β-Si₃N₄(0001) slab covered with 6.0 F/nm² and 6.0 NH/nm², etch step (*N)2(*NH)SiF + HCl(g) → (*N)(*NH)SiClF + *NH (HCl breaking the Si-N back bond (to *N)), A_cell = 1.50 nm²
functional: r2SCAN+rVV10
remark: the saddle covers only a later part of the step; charges from the smooth valence density
Bader charge of the reacting Si atom at the transition state: 3.06 e
Bader charge of the reacting N atom at the transition state: -1.97 e
Bader charge of the reacting Cl atom at the transition state: -0.75 e
Bader charge of the reacting H atom at the transition state: 0.46 e

protonolysis reaction HfI₄ + (CH₃)₂NNH₂ → Hf(CH₃N(CH₃)NH)I3 + HI in the gas phase
functional: transition-state theory with Eckart tunneling on PW6B95-D3(BJ)//ωB97X-D3(BJ)
remark: the same calculation in ωB97M-V missed its lab check on rates
log10 of the rate constant in cm³ molecule⁻¹ s⁻¹ (100 °C, high-pressure limit): -16.5
log10 of the rate constant in cm³ molecule⁻¹ s⁻¹ (200 °C, high-pressure limit): -16.3
log10 of the rate constant in cm³ molecule⁻¹ s⁻¹ (300 °C, high-pressure limit): -16.1
log10 of the rate constant in cm³ molecule⁻¹ s⁻¹ (400 °C, high-pressure limit): -15.9

monoclinic ZrO2 [P21/c], Sc on Zr's site next to Ti on Zr's site, charge -1, atom: O with 1 Ti at 1.83 Å, 1 Sc at 2.16 Å and 1 Zr at 2.19 Å, 1.8 Å from the defect
functional: DFT-r2SCAN
Bader charge of O (ground state): -1.20 e
change in the Bader charge of O (from the perfect crystal): 0.10 e

rearranged form of fluorinated α-Al2O3(1-102), with terminal F and bridging F, after adsorbing 4.9 HF per nm², removal of one surface atom as AlF3(g), 1.22 nm² slab cell
functional: r2SCAN+rVV10
remark: not checked against measurements; a rebuilt layer, which a real surface needn't reach; an upper bound
removal energy (at the easiest site found, with any ligands taken from the surface): 3.37 eV

amorphous multicomponent oxide with In, Ga and Zn cations in a mole ratio of 3:2:1, In atom (bonded to 5 O; 2.59 Å from the defect) at an O vacancy (charge +2; the missing O was bonded to 2 In and 1 Ga; nearest metals Ga at 2.3 Å, In at 2.5 Å, In at 2.6 Å, Zn at 2.9 Å and In at 3.1 Å)
functional: HSE06 on r2SCAN geometries
remark: such values missed their lab check, which had only other elements; a learned potential made the glass; the sign means little, as η is near 1
quadrupole coupling C_Q of ¹¹⁵In: -260 MHz

c-Si, Zn-vacancy complex (V_Si–Zn_Si), spin-polarized, total moment 0 μB at charge state 0 and 1 μB at charge state -1
functional: DFT-r2SCAN
remark: it has rearranged away from the named sites; from an extrapolated curve; such values missed their lab check
relaxation energy (charge -1, from the geometry of charge 0): 0.02 eV
Huang Rhys factor (charge -1, from the geometry of charge 0): 0.74

Rh(CO)₂ adsorbed on the mixed aluminum/rhodium-terminated (110) face of RhAl already carrying 11.9 aluminum adatoms per square nanometer, slab cell with a surface area of 1.01 nm²
functional: rev-vdW-DF2
net Bader charge on the adsorbate: -2.18 e
work function change on adsorption: 0.34 eV
highest harmonic wavenumber of the adsorbate: 2002 cm-1

wz-CdSe (P6_3mc) with 1.39% I substitution on the Se sublattice, 2.4×10²⁰ cm⁻³, periodic impurity array (q = 0), undoped r2SCAN+rVV10 latt. params., w/o SOC
functional: TASK on r2SCAN geometries
remark: not checked against measurements
dopant scattering potential for electrons (rms matrix element times cell volume, between states 0.30 Å⁻¹ apart and 0.56 eV from the band edge): 130 eV Å³

zinc-blende GaP [No. 216], vacancy–Mg defect pair (V_P–Mg_Ga), charge -3, spin 1/2, about Cs symmetry, nucleus: Ga with 4 P at 2.35 to 2.38 Å, 4.17 Å from the atom with the most spin, mean of 2 alike
functional: DD-PBE0 on HSE06 geometries
remark: the isotropic part lacks core polarization
isotropic ⁶⁹Ga hyperfine coupling a: 130 MHz
axial ⁶⁹Ga hyperfine coupling b (A∥ = a + 2b): 6.17 MHz

rock-salt MgO, Ti–N defect pair (Ti_Mg–N_O), charge 0, spin 1/2, about C4v symmetry, nucleus: Mg with 5 O at 2.09 to 2.14 Å and 1 N at 2.12 Å, 2.91 Å from the atom with the most spin, mean of 4 alike
functional: PBEsol on HSE06 geometries
quadrupole coupling eQVzz/h of ²⁵Mg: -4.93 MHz
net spin on the atom (in its Voronoi cell): 0.001 electrons

a-InZnO (In:Zn = 5:1), In atom (bonded to 6 O; 3.97 Å from the defect) at an O vacancy holding one H (charge +1; as H on metal; the missing O was bonded to 3 In and 1 Zn; nearest metals In at 2.1 Å, In at 2.2 Å, In at 2.6 Å, Zn at 3.3 Å and In at 3.4 Å)
functional: DFT-r2SCAN
remark: such values missed their lab check, which had only other elements; a learned potential made the glass
quadrupole coupling C_Q of ¹¹⁵In: -305 MHz
field-gradient asymmetry η: 0.20

OH/H-terminated GaAs(110) (one OH on each surface Ga, one H on each surface As), band of the rock of CH3 bonded to Si (the highest in wavenumber of 3 such; 3 modes per cell) at the reacting site after the step O-H* + SiMe3(NMe2) → O-SiMe3* + HNMe2, 1.4 nm² per periodic cell
functional: DFT-PBEsol
remark: not checked against measurements; the product may have lower forms; rough, from few k-points
infrared intensity (per cell, summed over both in-plane directions): 300 km/mol

Al(dmap)I2 adsorbed on Al-terminated NiAl(100), dmap: 1-dimethylamino-2-propoxide
functional: detailed balance with unit sticking on rev-vdW-DF2
remark: this method missed its lab check on binding energies; some starts fell apart, so it may be short-lived
log10 of the desorption rate constant in s⁻¹ (200 °C): -11.9
log10 of the desorption rate constant in s⁻¹ (300 °C): -6.6
log10 of the desorption rate constant in s⁻¹ (400 °C): -2.9

amorphous ZrO2 on amorphous Al2O3, O atom (bonded to 1 Al at 1.86 Å and 2 Zr at 2.09 to 2.14 Å; 0.3 Å from the defect's centre; 0.1 Å into the amorphous ZrO2 from the interface) at an O vacancy (charge +2; 0.1 Å into the amorphous Al2O3 from the interface) in a stack
functional: r2SCAN ΔSCF on HSE06 geometries
remark: atoms' shifts narrowly missed their lab check; one small model of the interface; includes a wider rearrangement of the stack; atoms move off their sites; the defect has rebonded away from its first site
core-level O 1s binding-energy shift (relative to the same atom without the defect): 1.53 eV

an O vacancy near the interface of amorphous SiO2 on monolayer MoS2, 4.5 Å into the amorphous SiO2 from interface 1, total charge +1, reaction: Si-H-Si → Si-Si + H on a nearby anion
functional: r2SCAN+rVV10
remark: one path at one site in one model; the products have a lower arrangement; only H's modes are counted; not checked against measurements
zero-point correction to the forward barrier (with hydrogen): -0.082 eV
zero-point correction to the forward barrier (with deuterium): -0.058 eV
zero-point correction to the reverse barrier (with hydrogen): -0.157 eV
zero-point correction to the reverse barrier (with deuterium): -0.111 eV
zero-point correction to the reaction energy (with hydrogen): 0.075 eV
zero-point correction to the reaction energy (with deuterium): 0.053 eV

β-Ga2O3 [C2/m], V on Ga's site, octahedral Ga site, charge +2, no free-carrier scattering, 1e20 defects/cm³
functional: HSE06 (partly with r2SCAN force constants) + T-matrix and Boltzmann transport
remark: the same calculation in r2SCAN missed its lab check on dopants that give free carriers; the defect's scattering is probably a little low; the change in the bonds probably reaches beyond the atoms calculated
mean phonon-defect scattering rate (1.5 THz): 9.0 ns⁻¹
mean phonon-defect scattering rate (2 THz): 42 ns⁻¹
mean phonon-defect scattering rate (3 THz): 140 ns⁻¹
mean phonon-defect scattering rate (4 THz): 91 ns⁻¹
mean phonon-defect scattering rate (6 THz): 72 ns⁻¹

Si_Ga near the Si₃N₄/Al₀.₂₅Ga₀.₇₅N polar-face interfaces, 1.5 Å into Al₀.₂₅Ga₀.₇₅N from interface 2, N-face Al₀.₂₅Ga₀.₇₅N (0001̄) / Si₃N₄, 4-fold N coordination
functional: TASK
remark: one site in one model; shallow levels aren't counted
stable charge across the gap of Al0.25Ga0.75N: 1 e

otherwise uncovered (110) surface of GaSb, reaction PH2* → PH* + H* (decomposition of an adsorbed fragment; the group's H moves to a surface Sb atom that is three or more bonds from its site, and its P atom bonds to a surface Ga atom that is two bonds from its site) at two bonded surface atoms (Ga-PH2 and Sb-H), in-plane supercell area 1.58 nm²
functional: r2SCAN+rVV10
remark: not checked against measurements; the surface rearranged as it relaxed
reaction energy: 1.63 eV
reaction energy (to the product, at the best site found): 0.62 eV

wurtzite ZnO [No. 186], Sr-for-Zn substitution (Sr_Zn), neutral defects, 1 × 10²⁰ cm⁻³, 300 K, RTA
functional: PBEsol (partly with r2SCAN force constants) + T-matrix and Boltzmann transport
remark: the same calculation in r2SCAN missed its lab check
phonon frequency (below which 50% of the heat is carried): 2.4 THz
phonon mean free path (below which 50% of the heat is carried): 55 nm

near-interface V_Si for SiO₂ on polar-face 4H-SiC (model 3), SiO₂ on Si-face 4H-SiC(0001), interface 1, 5.8 Å deep in the 4H-SiC, site with 4 C neighbours
functional: DFT-HSE06
remark: one site in one model; the defect moves or rebonds away from this site; includes a wider rearrangement of the stack; this method missed its lab check
vertical level above valence band of 4H-SiC (charge +2 to +1): 1.69 eV
relaxation energy after the vertical transition (charge +2 to +1): 0.36 eV
vertical level above valence band of 4H-SiC (charge +1 to +2): 0.96 eV
relaxation energy after the vertical transition (charge +1 to +2): 0.38 eV
mass-weighted displacement ΔQ between the charge states (+2/+1): 0.8 amu^½ Å

a-GaZnO (Ga:Zn = 1:5), O atom (bonded to 4 Zn; 3.24 Å from the defect) at interstitial H (charge -1; as H on metal; nearest metals Zn at 1.6 Å, Zn at 1.8 Å, Zn at 3.0 Å, Zn at 3.0 Å and Zn at 3.2 Å)
functional: DFT-r2SCAN
remark: not checked against measurements; a learned potential made the glass; usually not the lowest form at this charge; without the cell's charged background, about 0.2 eV higher per unit of positive charge; with the core hole its sign may differ
initial-state O 1s binding-energy shift (relative to its element's mean in the defect-free film): -0.40 eV
initial-state O 1s binding-energy shift (relative to the same atom without the defect): 0.02 eV

bixbyite Dy₂O₃, Zn-for-Dy substitution (Zn_Dy), Wyckoff 8a site, 6-fold coordinated by O, mean neighbour distance 2.28 Å
functional: r2SCAN with HSE06 band edges
remark: a lower state may be missing; a charge may not be stable; the host's gap may be too narrow; this method missed its lab check; 4f levels left out
transition level above valence band (-1/-3): 5.39 eV
transition level below conduction band (-1/-3): 0.06 eV

amorphous Ga-Zn oxide (Ga:Zn = 1:2), O atom (bonded to 1 Ga and 2 Zn; 2.80 Å from the defect) at interstitial H (charge -1; as H on metal; nearest metals Zn at 1.6 Å, Zn at 2.0 Å, Zn at 2.7 Å, Zn at 2.9 Å and Zn at 3.0 Å)
functional: DFT-r2SCAN
remark: not checked against measurements; a learned potential made the glass; usually not the lowest form at this charge; includes a lasting rearrangement of the glass; without the cell's charged background, about 0.2 eV higher per unit of positive charge; with the core hole its sign may differ
initial-state O 1s binding-energy shift (relative to its element's mean in the defect-free film): 0.22 eV
initial-state O 1s binding-energy shift (relative to the same atom without the defect): -0.04 eV

reaction Al(N(CH3)2)Cl2* → Al(N(CH3)2)Cl* + Cl* on Al/Cu-terminated θ-CuAl2(101)
functional: harmonic transition-state theory on rev-vdW-DF2
remark: this method missed its lab check on barriers
log10 of the forward rate constant in s⁻¹ (200 °C): 8.1
log10 of the forward rate constant in s⁻¹ (300 °C): 8.9
log10 of the forward rate constant in s⁻¹ (400 °C): 9.4
log10 of the backward rate constant in s⁻¹ (300 °C, per site at unit coverages): 10.2
log10 of the reaction probability per collision from the gas (300 °C): 0.0

cubic ordered Ga₀.₇₅Al₀.₂₅P [No. 215], Zn interstitial defect (Znᵢ), ordered phase of the alloy
functional: DFT-HSE06
remark: the guest may have taken a host atom's site
distance from the Zn atom to its nearest neighbour, P (charge 0): 2.25 Å

cubic ordered Mg₀.₇₅Cd₀.₂₅Te [No. 215], Na-for-Cd substitution (Na_Cd), ordered phase of the alloy
functional: DFT-HSE06
remark: a lower state may be missing; a charge may not be stable; a further charge may be stable; not checked against measurements
highest stable charge: 1 e

adsorbate-free Cu(100), N atom (in C6H18N3Ti; bonded to 2 C and Ti, and to Cu of the surface) of the adsorbed product of the step Ti(NMe2)4 → Ti(NMe2)3* + NMe2*, θ = 0.99 nm⁻²
functional: RPBE ΔSCF on r2SCAN+rVV10 geometries
remark: not checked against measurements; the product may have lower forms
core-level N 1s binding-energy shift (relative to N bonded to 2 C and Ti in gaseous Ti(NMe2)4, after adding the adsorbate-free surface's work function): 0.13 eV

O interstitial in amorphous In-Zn-O (In:Zn = 1:2), site-averaged
functional: DFT-HSE06
remark: a learned potential made the glass; not checked against measurements; it may sooner change its charge at some sites; a lower hop is often missed
lowest single-hop barrier (charge -2, the spare oxide ion moves on): 0.81 eV

a-GaZnO (Ga:Zn = 1:1), Ga atom (bonded to 4 O at 1.82 to 1.88 Å) (the lower in coupling of 2 such), no defects, quench #7
functional: DFT-r2SCAN
remark: such values missed their lab check; a learned potential made the glass
quadrupole coupling C_Q of ⁷¹Ga: -13.5 MHz
field-gradient asymmetry η: 0.55

gas-phase dissociative electron attachment e⁻ + AsMe2(NEt2) → AsMe(NEt2) + CH3⁻
functional: CCSD(T)//ωB97X-D3(BJ)
remark: not checked against measurements
thermochemical threshold energy at 0 K: 2.54 eV

hydroxylated (101) face of α-cristobalite SiO₂ with 4.9 OH nm⁻² present as single silanols, band of the Hf-N stretch of NH bonded to C and Hf (one mode per cell) at the reacting site after the step O-HfCl3* + MeNH2 → O-HfCl2(NHMe)* + HCl (earlier: HfCl4 binds at O-H and loses Cl as HCl), 1.6 nm² per periodic cell
functional: rev-vdW-DF2
remark: not checked against measurements; the product may have lower forms; less sure, as it couples to atoms that were held
infrared intensity (per cell, field normal to the surface): 0.6 km/mol

HfSiO4 [I41/amd], Cu on Hf's site, charge -1, spin 1, about C2v symmetry, nucleus: Si with 4 O at 1.63 Å, 3.39 Å from the atom with the most spin, mean of 2 alike
functional: r2SCAN on HSE06 geometries
remark: the isotropic part lacks core polarization
isotropic ²⁹Si hyperfine coupling a: -1.80 MHz
axial ²⁹Si hyperfine coupling b (A∥ = a + 2b): -0.86 MHz